Q: What does r2SCAN give for the (111) face of Hf₆In₂S in Fm-3m, cubic (10.5 Å slab)?
A: The mean nearest-neighbor separation is 2.617 Å, the extent of the slab's atomic coordinates along the surface normal is 8.056 Å and the minimum atomic pair distance r_min is 2.424 Å.